First-principles data

Crystal; Space group; Case; Method; Remark; Result
Ca2Hf3O8; C2/m; gap: HSE06, wavelength: 589, thickness: 500; r2SCAN with independent particles and HSE06's gap, where absorption reaches 1 per μm; by direct transitions alone, 0.45 eV above the indirect gap; photon energy at which absorption reaches 1 per μm 6.29 eV
Na3WO3F3; R3; -; r2SCAN with the gap of HSE06, with independent particles; -; "film's extinction coefficient k at 365 nm 0.00; film's refractive index n at 365 nm 1.68"
rubidium lead iodide; Pnma; -; HSE06+D3; -; volume 40.6 Å³/atom
Ba6ZrO8; Fm-3m; -; r2SCAN, of the electrons alone, at long wavelengths; -; "birefringence 0.000; refractive index 1.916"
Ti6CSe2; C2/m; (100)-oriented surface; r2SCAN meta-GGA; -; work function 4.02 eV
Cu2InAlSe4; I-4; -; r2SCAN with the gap of HSE06, with independent particles; -; "film's extinction coefficient k at 193 nm 1.41; film's refractive index n at 193 nm 2.34"
GaTa3O9; Pmma; -; r2SCAN meta-GGA; -; net magnetic moment 0.00 μB/atom
1T-platinum disulfide; P-3m1; (0001)-oriented surface; r2SCAN+rVV10; -; surface energy 0.20 J/m2